compound & symmetry & case & theory & remark & result \\
\hline
La$_{3}$Au$_{3}$BiSbPH$_{3}$ & R3 & - & DFT (PBEsol) & - & calculated band gap 0.39 eV \\
CuAgIn$_{4}$ & P4/mmm & - & HSE06 hybrid DFT & without LO-TO splitting & highest phonon wavenumber at q = 0 (without LO–TO splitting) 160 cm-1 \\
BaAu3Ag2 & P6/mmm & - & HSE06 hybrid DFT & without LO-TO splitting & highest phonon wavenumber at q = 0 (without LO–TO splitting) 159 cm-1 \\
Li$_{2}$SrSe$_{2}$ & P-3m1 & - & SCAN & - & calculated minimum direct band gap 3.769 eV \\
Ge$_{2}$C$_{3}$ & C2/m & - & r2SCAN meta-GGA & doubtful: two programs disagree under PBEsol & calculated minimum direct band gap 0.832 eV \\
Cd$_{3}$SnS$_{2}$Te$_{2}$ & P3m1 & P = 6 GPa & r2SCAN meta-GGA & without LO-TO splitting & highest phonon wavenumber at q = 0 (without LO–TO splitting) 296 cm-1 \\
Au2Ag3 & Immm & - & DFT-LDA & - & formation energy from the elements -0.06 eV per atom \\
HfGeO$_{4}$ & Pmn2$_{1}$ & - & DFT (PBEsol) & - & electron band mass 0.36 m₀ \\
Pd$_{7}$Ni & Fm-3m & - & r2SCAN meta-GGA & without LO-TO splitting & highest phonon wavenumber at q = 0 (without LO–TO splitting) 244 cm-1 \\
Ti$_{2}$Rh$_{2}$Co$_{3}$Ni & Fmmm & -1.2% [001] uniaxial strain & WC & - & D(E) averaged from about 0.2 eV below to about 0.2 eV above E$_{F}$ 1.130 states/eV per atom \\
ZnCd3Al4As4O4 & P1 & - & DFT (PBEsol) & - & orientationally averaged effective hole mass (harmonic average) 0.586 m₀; VRH shear modulus G 23.26 GPa; Young's modulus (Voigt–Reuss–Hill average) 63.38 GPa; Γ-point frequency of the computational cell's topmost phonon branch 662.5 cm-1; energy of mixing ΔE$_{mix}$ (reference states: ZnAlAsO and CdAlAsO, both in space group Pca21) -1.533 meV/atom; Poisson's ratio (Voigt–Reuss–Hill average) 0.362 \\
MgCd$_{2}$Nd & Fm-3m & - & r²SCAN-L & - & atomic volume 25.2 Å³ per atom \\